At the HSE06@PBE level, the (010) surface of monoclinic ZrO2 in P21/c (7.9 Å film) shows an ionization potential of 4.93 eV.
According to GGA-PBE, a film, in (001) orientation, of stannic oxide (SnO2) (approx. thickness 8 Å, Ge instead of the outermost Sn) has a computed Eg^dir of 0.633 eV.
At the PET-OMAD-S (machine-learned potential) level, ordered Ga0.5Al0.5P in R3m shows an elastic modulus C44 of 38.15 GPa.
At the DFT-LDA level, ordered Al0.75Ga0.25P0.875Sb0.125 in Cm (remark: doubtful: it includes the strain energy of another functional's geometry) shows an energy of mixing ΔE_mix (reference states: Ga8P7Sb and Al8P7Sb, both in space group Cm) of 1.319 meV per atom.